Calculated properties

Ga5AlP4As2 (space group P3m1) (-2% uniaxial strain along [11-20]) was studied in PET-OMat-S (machine-learned potential) (remark: without LO-TO splitting), where its highest zone-center phonon equals 431 cm⁻¹.
rhombohedral TiNb5N6 (space group No. 155) was studied in DFT (LDA) (remark: doubtful: it includes the strain energy of another functional's geometry), where its formation energy equals -1.61 eV per atom.
Within r2SCAN+SOC, rhombohedral Zr3ON (space group No. 148) is found to have a volume of 14.4 Å³ per atom.
monoclinic Ca4Au2SbP (space group No. 10) (fixed Ca4Au2AsP cell) was studied in DFT-r2SCAN, where its lowest optical phonon at the zone centre (negative if imaginary) equals -45.11 cm⁻¹.